PBEsol ΔSCF on r2SCAN+rVV10 geometries predicts that a surface Ga atom (bonded to O and 3 N; 1.8 Å below the surface's top heavy atom; one of 12 alike) of GaN(0001) with 75% OH and 25% H2O on the top-layer Ga sites (remark: its lab check passed, but had no case like this; the slab has an unscreened polarization field; the surface is metastable, as it has a lower form; the slab's own field lowers the top's lines by roughly 0.2 eV against the substrate's) has a ΔBE(Ga 2p3/2) vs. the substrate peak of -0.05 eV.
PBEsol ΔSCF on r2SCAN+rVV10 geometries gives a surface Ga atom (bonded to 3 O, and to N of the adsorbate; 1.0 Å below the adsorbate-free surface's top heavy atom) beside reacted Zr(NMe2)4 (turned into C8H25N4Zr (with H from the slab, on Ga and O)) on amorphous InGaZnO4 with 6.9 OH per nm² (coverage 0.86 per nm²) (remark: its lab check passed, but had no case like this; one small patch, and a learned potential made the glass; the surface is metastable, as it has a lower form; other products may be lower) a ΔBE(Ga 2p3/2) vs. the substrate peak of 0.19 eV.
RPBE ΔSCF on r2SCAN+rVV10 geometries gives a Ga atom (in CH3Ga; bonded to C, and to 3 Ir of the surface) of reacted GaMe3 (split into CH3Ga (on Ir) and 2 × CH3 (on Ir)) on bare Ir(111) surface (coverage 0.98 per nm²) (remark: not checked against measurements; other products may be lower) a core-level Ga 2p3/2 binding-energy shift (relative to Ga bonded to 3 C in gaseous GaMe3, after adding the adsorbate-free surface's work function) of -1.52 eV.
r2SCAN ΔSCF on r2SCAN+rVV10 geometries predicts that a Ga atom (in C2H6Ga; bonded to 2 C, and to Si of the surface) of reacted GaMe3 (split into C2H6Ga (on Si) and CH3 (on Si)) on unpassivated silicon (100) in the p(2×2) tilted-dimer structure (coverage 0.85 per nm²) (remark: not checked against measurements; other products may be lower) has a Ga 2p3/2 binding energy minus that of Ga bonded to 3 C in gaseous trimethylgallium of -1.04 eV, an initial-state part of the Ga 2p3/2 shift (relative to Ga bonded to 3 C in gaseous GaMe3) of 1.30 eV and a final-state (screening) part of the Ga 2p3/2 shift (relative to Ga bonded to 3 C in gaseous GaMe3) of -2.34 eV.
PBEsol ΔSCF on r2SCAN+rVV10 geometries predicts that a surface Ga atom (bonded to 3 O; 0.4 Å below the surface's top heavy atom; one of 4 alike) of bare (010) face of beta-Ga2O3 (remark: its lab check passed, but had no case like this; the surface is metastable, as it has a lower form) has a ΔBE(Ga 2p3/2) vs. the substrate peak of 0.50 eV.
PBEsol ΔSCF on r2SCAN+rVV10 geometries predicts that a Ga atom (bonded to 3 C, and to O of the surface) of intact adsorbed GaEt3 on Ru(0001), with a quarter layer of O in hcp hollows (2×2) (coverage 0.99 per nm²) (remark: not checked against measurements; at best metastable, as a reacted form is lower) has a core-level Ga 2p3/2 binding-energy shift (relative to Ga bonded to 3 C in gaseous GaEt3, after adding the adsorbate-free surface's work function) of -1.54 eV.
PBEsol ΔSCF on r2SCAN+rVV10 geometries predicts that a Ga atom (in a molecule with no bond to the surface; bonded to 3 C) of intact adsorbed GaMe3 on non-crystalline SiO2 carrying 4.1 OH per nm² of surface (coverage 0.69 per nm²) (remark: not checked against measurements; one small patch, and a learned potential made the glass; the surface is metastable, as it has a lower form) has a Ga 2p3/2 binding energy minus that of Ga bonded to 3 C in gaseous trimethylgallium of -0.96 eV.
r2SCAN ΔSCF on r2SCAN+rVV10 geometries gives a Ga atom (in C2H6Ga; bonded to 2 C, and to 2 O of the surface) of the adsorbed product of the step O-H* + GaMe3 → O-GaMe2* + CH4 on α-Al2O3 (0001) (hydroxylated, bridging OH: 15.3 nm⁻²) (coverage 0.73 per nm²) (remark: not checked against measurements; the product may have lower forms) a Ga 2p3/2 binding energy minus that of Ga bonded to 3 C in gaseous trimethylgallium of -1.83 eV, an initial-state part of the Ga 2p3/2 shift (relative to Ga bonded to 3 C in gaseous GaMe3) of -1.01 eV and a final-state (screening) part of the Ga 2p3/2 shift (relative to Ga bonded to 3 C in gaseous GaMe3) of -0.82 eV.